First-principles data

* monoclinic Cu<sub>3</sub>In<sub>2</sub>AlO<sub>6</sub> [C2/m, No. 12], neutral O-site vacancy (next to 2 Al, 1 Cu and 1 In), 36-atom supercell, referenced to the pure elements: vdW-DF-C09 (remark: doubtful: it includes the strain energy of another functional's geometry) defect formation energy 4.3 eV
* rhombohedral Ta<sub>2</sub>Nb<sub>2</sub>C<sub>3</sub> [R3m, No. 160], neutral Ta self-interstitial, 28-atom supercell, referenced to the pure elements: MACE-MPA-0 (machine-learned potential) defect formation energy 8.0 eV